r2SCAN meta-GGA run on CrRu2ZnHg in #59 finished: calculated energy band gap = 0.00 eV
HSE06 hybrid DFT run on SrLaAlO4 (strontium lanthanum aluminate) in #107 finished: calculated energy band gap = 4.58 eV
DFT-LDA run on LuIrAl in #189, -3.6% biaxial strain in the (0001) plane, other dimensions held finished: calculated energy band gap = 0.00 eV
DD-r²SCANH run on orthorhombic CaZrO3 in Pnma finished: calculated energy band gap = 6.48 eV
HSE06+D3 run on C8H26B2N4 in #2 finished: calculated energy band gap = 5.18 eV
DFT (PBEsol) run on W6Ni7 in #166, +1.5% biaxial strain in the (0001) plane finished: calculated energy band gap = 0.00 eV
DFT (PBEsol) run on Pb5SnS5Se in #6, -1% uniaxial strain along [100] finished: calculated energy band gap = 0.00 eV
HSE06 hybrid DFT run on Ag4Sn in C2/m finished: calculated energy band gap = 0.00 eV